DFT results

formula	case	method	remark	result
gaseous SnMe3(NHtBu)	name: (tert-butylamido)trimethyltin	ωB97M-V//ωB97X-D3(BJ)	not checked against measurements; the ion is at best metastable	adiabatic electron affinity -0.58 eV; vertical electron detachment energy of the anion 0.93 eV
gas-phase ligand exchange Ta((CH3)3CN)(N(CH3)2)3 + AlH3 → TaH((CH3)3CN)(N(CH3)2)2 + AlH2(N(CH3)2)	-	PW6B95-D3(BJ)//ωB97X-D3(BJ)	not checked against measurements	ΔH of reaction at 298 K -6.0 kJ/mol
cassiterite (SnO2)	Sn monovacancy next to an interstitial H atom (V_Sn–H_i), charge -2, spin 1/2, about C1 symmetry, nucleus: Sn with 6 O at 2.05 to 2.08 Å, 4.0 Å from the atom with the most spin	r2SCAN on HSE06 geometries	-	atomic spin population (Voronoi partitioning) -0.001 electrons
Si	substitutional Sb impurity next to a substitutional Zn impurity (Sb_Si–Zn_Si), charge -1, atom: Sb with 3 Si at 2.54 to 2.55 Å and 1 Zn at 2.57 Å, part of the defect	r2SCAN ΔSCF	such values missed their lab check, which had only other elements; one k-point can split like atoms by about 0.3 eV	Sb 3d core-level binding energy shift relative to substitutional Sb on the Si site in charge state +1 -1.16 eV; initial-state Sb 3d binding-energy shift with respect to the Sb_Si defect with charge +1 -1.19 eV; final-state screening term in ΔE_B(Sb 3d) relative to Sb_Si(q = +1) 0.03 eV